We ran DD-RSH-CAM on interstitial nitrogen in Ga3AlP4 (gallium aluminum phosphide) [P-43m] (ordered phase of the alloy) and found that its nearest-neighbour N–P distance, charge state +2 is 1.64 Å, its nearest-neighbour N–P distance, charge state +1 is 1.59 Å, its nearest-neighbour N–P distance, charge state 0 is 1.63 Å and its nearest-neighbour N–P distance, charge state -1 is 1.68 Å.